Simulation summary

Crystal, Space group, System, Method, Remark, Density of states within about 0.2 eV of the Fermi energy [states/eV per atom], Electron spin polarization in an energy window around EF [%], Maximum site-projected spin moment [Bohr magnetons]
Fe-Co-Ni compound FeCo3Ni8, P-31m, "(10-10) surface, 7.4 Å film", HSEsol, "doubtful: the cells may be in different spin or electronic states, so their differences needn't come from the stated change", 0.213, -2.89, 3.378